Calculated properties

| Formula | Case | Functional | Remark | Formation energy (charge -1) [eV] |
|---|---|---|---|---|
| interstitial fluorine in amorphous indium gallium zinc oxide (In:Ga:Zn = 10:1:1) | site where it relaxes to a fluoride ion in charge state -1, F coordinated to two In atoms at 2.04 and 2.08 Å, EF at the CBM, relative to ½F₂ | DD-PBE0 | a learned potential made the glass; not checked against measurements; one site in one model | -3.28 |